{"formula": "TaNbN2", "sg": "P-3m1", "case": "+1.5% biaxial strain in the (11-20) plane", "xc": "MS-B86bl", "volume [Å3/atom]": 11}
{"formula": "Cd3MgS3Se", "sg": "Amm2", "xc": "r2SCANh", "calculated Eg [eV]": 2.3}
{"formula": "Ag3AuCd2O8", "sg": "P-1", "case": "-3.6% biaxial strain in the (010) plane", "xc": "r²SCAN", "strain-induced change in total energy [meV/atom]": 20.54, "mean in-plane normal stress in the tension-positive convention [GPa]": -7.303}
{"formula": "Cs2NiBrCl5", "sg": "I4mm", "case": "+2.4% (001) biaxial strain", "xc": "sX-LDA", "electron effective mass [m₀]": 1.09}
{"formula": "HfS2 (hafnium disulfide)", "sg": "Pca21", "xc": "PBEsol", "electron effective mass [m₀]": 0.83}
{"formula": "VTaSi", "sg": "I4/mmm", "xc": "PET-OMAD-S (machine-learned potential)", "volume [Å3/atom]": 15}
{"formula": "Pt3Ag5", "sg": "Cmmm", "xc": "PET-MAD-S 1.6 (machine-learned potential)", "volume [Å3/atom]": 16}
{"formula": "Sr6AsP2At3", "sg": "C2/m", "case": "C2/m configuration, 67% heteroatomic pairs", "xc": "HSEsol", "calculated Eg [eV]": 2.2}
{"formula": "B2AsBi", "sg": "R3m", "case": "-2% [11-20] uniaxial strain", "xc": "PET-MAD-S 1.6+D3(BJ) (machine-learned potential)", "volume [Å3/atom]": 17}
{"formula": "Cu2SrCaMg2Si2N6", "sg": "C2", "xc": "MACE-MPA-0+D3(BJ) (machine-learned potential)", "Voigt–Reuss–Hill shear modulus [GPa]": 70.19, "Young's modulus (Voigt–Reuss–Hill average) [GPa]": 176.5, "ν_VRH": 0.257, "vL (polycrystal) [km s⁻¹]": 7.004, "transverse acoustic velocity vT in polycrystalline form [km s⁻¹]": 4.004, "θD^el [K]": 578.3}
{"formula": "Zn5OTe4", "sg": "I-4", "xc": "PBEsol", "directionally averaged hole effective mass (harmonic mean) [m₀]": 0.807, "optical transition energy (median) [eV]": 3.997}
{"formula": "Cr2TaNbC4", "sg": "R3m", "case": "R3m configuration, 30% heteroatomic pairs", "xc": "GAM", "DOS near EF (about ±0.4 eV) [states/eV per atom]": 0.431, "spin polarisation in the vicinity of the Fermi level [%]": 35.14, "largest atomic spin magnetic moment [μB]": 2.368}
{"formula": "Co4NiCu3", "sg": "R-3m", "xc": "LDA+SOC", "calculated Eg [eV]": 0.0}
{"formula": "B2Al3N4P", "sg": "I-4m2", "xc": "r²SCAN", "electron effective mass [m₀]": 0.41}
{"formula": "Cu2ZnGeS4", "sg": "Ama2", "case": "-2% biaxial strain in the (001) plane", "xc": "PET-MAD-S 1.6 (machine-learned potential)", "strain-induced change in total energy [meV/atom]": 4.160, "mean in-plane normal stress in the tension-positive convention [GPa]": -1.812}
{"formula": "Mg4Sn3GeSb8", "sg": "P1", "xc": "TPSSh", "calculated Eg [eV]": 1.0}
{"formula": "TiZr2Se3Te2S", "sg": "Cm", "xc": "rev-vdW-DF2", "formation energy from the elements [eV/atom]": -1.2}
{"formula": "L12 Ni3Ge", "xc": "r²SCAN", "volume [Å3/atom]": 11}
{"formula": "Fe2RuNi2Cu", "sg": "C2", "case": "↑↑↓", "xc": "LDA (VWN)", "DOS near EF (about ±0.4 eV) [states/eV per atom]": 1.217, "spin polarisation in the vicinity of the Fermi level [%]": -1.43, "largest atomic spin magnetic moment [μB]": 2.139, "energy relative to the FM-initialized state [meV per Fe atom]": 46.21}
{"formula": "Zn4S2SeTe", "sg": "P4/mmm", "xc": "PBEsol", "optical reflectivity at a wavelength of 589 nm [%]": 34.29, "index of refraction n for 589 nm light": 3.771, "absorption index k at 589 nm": 0.440, "index of refraction n for 193 nm light": 1.170, "absorption index k at 193 nm": 2.131}
{"formula": "Co2PtCu2", "sg": "R-3m", "xc": "PBEsol", "formation energy from the elements [eV/atom]": 0.1}
{"formula": "Lu2CN2O2", "sg": "P63/mmc", "xc": "SCAN", "electron effective mass [m₀]": 0.62}
{"formula": "Zr6MnAu", "sg": "Fmmm", "xc": "PBEsol", "volume [Å3/atom]": 20}
{"formula": "Hf3Co2V2Si5", "sg": "Pmm2", "xc": "SevenNet-0 (machine-learned potential)", "remark": "without LO-TO splitting", "top zone-centre optical mode [cm^-1]": 512}